Simulation summary

Compound, Symmetry, Theory, Average volume per atom [Å3/atom]
NbMoMn3P5, Pnma, r2SCAN+rVV10, 14.2
Ti4RuGe, P1, r²SCAN, 16.0
tetragonal Sc2FeRh4AlB2, "P4/mmm, #123", r²SCAN, 13.8
monoclinic NiSbO(PO4), "C2/c, #15", r2SCAN+U+rVV10, 11.7
tetragonal PdGaAl, "P4/nmm, #129", r²SCAN, 17.2
tetragonal Hf2NbIn, "P4/mmm, #123", r²SCAN, 20.8
tetragonal Co4PdS5, "I-4, #82", r²SCAN, 17.7
hexagonal TaCo2As3, "P-6, #174", r2SCAN+rVV10, 15.2
hexagonal Lu2Co15Ru2, "P63/mmc, #194", r²SCAN, 12.7
Gd2NbO5, P2/c, r²SCAN, 14.5
monoclinic SrBiNbO5, "P21/c, #14", r²SCAN, 17.3
orthorhombic NaHgAs, "Cmcm, #63", r2SCAN+rVV10, 25.8
CaZrSe3, Pnma, r²SCAN, 28.3
ScTi3Mn8, C2/m, r²SCAN, 14.9
monoclinic Cr2Te2O9, "C2/c, #15", r2SCAN+rVV10, 10.7
trigonal LaCu3O6, "P31m, #157", r²SCAN, 11.9